Calculated properties

Ga₅N₂PSb₂ (space group R3m, No. 160), at 2.5 gigapascals | BEEF-vdW | density of states within about 0.2 eV of the Fermi level 0.162 states/eV per atom